First-principles data

Calculations on SbSe2 [C2/m] (+2% biaxial strain in the (001) plane, other dimensions held) with HSE06+D3 yield a theoretical energy band gap of 1.30 eV. With LAK, we obtain for In$_{2}$Ga$_{3}$P$_{4}$Sb [Cm] (+1.2% axial strain in the [010] direction) a theoretical direct band gap of 1.505 eV. Calculations on TiVPtS$_{6}$ [Cm] with PBEsol+DMFT yield a largest long-lived d-shell local moment in the paramagnetic state of 0.889 μB, a maximum instantaneous local moment of a d shell of 1.912 μB and a quasiparticle mass enhancement of 1.823. Calculations on WTa3Te8 [P-6m2] (at 2 GPa) with rev-vdW-DF2 yield a cell volume per atom of 25.3 Å³/atom.